Computed values

We ran GGA-PBEsol on MgRh₂ (space group Fd-3m, no. 227) and found that its heat of formation is -0.19 eV/atom. When SrAuO₂ (space group C2/m, no. 12) is calculated with GGA-PBEsol, the heat of formation is -1.60 eV/atom. When ZrPd₃B (space group Pm-3m, no. 221) is calculated with DFT-LDA, the heat of formation is -0.35 eV/atom. We ran SCAN on La₂Ir₂Ni (space group Immm, no. 71) (remark: doubtful: it includes the strain energy of another functional's geometry) and found that its heat of formation is -0.67 eV/atom. When TaNi₂ (space group Fd-3m, no. 227) is calculated with DFT-LDA (remark: doubtful: it includes the strain energy of another functional's geometry), the heat of formation is -0.27 eV/atom. We ran rev-vdW-DF2 on Au₂ZnSnSe₃S (space group Cm, no. 8) (remark: doubtful: it includes the strain energy of another functional's geometry) and found that its heat of formation is -0.21 eV/atom. We ran HSE on MnPdNi₄ (space group F-43m, no. 216) (remark: doubtful) and found that its heat of formation is -0.13 eV/atom. We ran GGA-PBEsol on TaWGeSi₃ (space group P4mm, no. 99) and found that its heat of formation is -0.38 eV/atom. When LaPdSi (space group P6₃/mmc, no. 194) is calculated with PET-MAD-S 1.6 (machine-learned potential), the heat of formation is -1.00 eV/atom. We ran r²SCAN on CsCdCuSe₂ (space group Cmme, no. 67) and found that its heat of formation is -0.84 eV/atom. When La₄Ni₃Ir (space group Pm, no. 6) is calculated with r²SCAN, the heat of formation is -0.35 eV/atom. We ran GGA-PBEsol on GaIn3Sb3As (space group Pmm2) and found that its heat of formation is -0.09 eV/atom. We ran DFT-LDA on Y3Sc2InN6 (space group Cmmm) (remark: doubtful: it includes the strain energy of another functional's geometry) and found that its heat of formation is -1.73 eV/atom. We ran SG4 on In4GaAs5 (space group Imm2) and found that its heat of formation is -0.16 eV/atom. We ran PET-OMAD-S (machine-learned potential) on Ru₂CuAg (space group Pmmm, no. 47) and found that its heat of formation is 0.55 eV/atom. When V₂Pt (space group Fmmm, no. 69) is calculated with rev-vdW-DF2, the heat of formation is -0.34 eV/atom. When PdIn₂SnBi (space group P3m1, no. 156) is calculated with optB88-vdW, the heat of formation is -0.07 eV/atom. We ran TM on TlSiP (space group R3m, no. 160) (remark: doubtful: it includes the strain energy of another functional's geometry) and found that its heat of formation is 0.26 eV/atom. We ran PET-OMat-S (machine-learned potential) on NbPd (space group P4/nmm) and found that its heat of formation is -0.29 eV/atom. We ran MS-B86bl on InAl₂NAs₂ (space group Cm, no. 8) and found that its heat of formation is -0.37 eV/atom. When CoNi₂Cu₃Zn₃Al₃ (space group Cmm2, no. 35) is calculated with r2SCAN+rVV10, the heat of formation is -0.28 eV/atom. When BeZn₄Se₃Te₂ (space group Imm2, no. 44) is calculated with PET-OMat-S (machine-learned potential), the heat of formation is -0.58 eV/atom. We ran PET-OMat-S+D3(BJ) (machine-learned potential) on ordered NI₀.₅Br₀.₅Cl (space group P-1, no. 2) and found that its heat of formation is -0.38 eV/atom. When Na₂YAsO₄ (space group P2/m, no. 10) is calculated with vdW-DF2, the heat of formation is -2.30 eV/atom. We ran HSE on MgGa₂ (space group Fd-3m, no. 227) (remark: doubtful: it includes the strain energy of another functional's geometry) and found that its heat of formation is -0.03 eV/atom. Measurements on MgGa2 (phase not stated) find a formation enthalpy of -34.2 kJ/mol (referred to solid Mg and solid Ga). When Nb₂FePtSn₂ (space group I-42d, no. 122) is calculated with r²SCAN, the heat of formation is -0.37 eV/atom. When WMoCSi (space group Pmm2, no. 25) is calculated with RPA@r2SCAN, the heat of formation is 0.07 eV/atom. We ran r2SCAN+SOC on K₂AcScSe₄ (space group P2/m, no. 10) and found that its heat of formation is -1.94 eV/atom. We ran DFT-LDA on Al₈CoPtNi₂ (space group C2/m, no. 12) and found that its heat of formation is -0.47 eV/atom. We ran rev-vdW-DF2 on Ti₂Sn₃S₄Se₆ (space group P3m1, no. 156) and found that its heat of formation is -0.69 eV/atom. We ran SevenNet-0 (machine-learned potential) on BaCaTiSe₄ (space group P4/nbm, no. 125) and found that its heat of formation is -1.59 eV/atom. We ran SevenNet-l3i5 (machine-learned potential) on RbCd₂BO₃Br₂ (space group R32, no. 155) and found that its heat of formation is -1.65 eV/atom.